[r²SCAN] Y4PtTe (Pnma): energy of the cheapest swap of two unlike atoms = 1.53 eV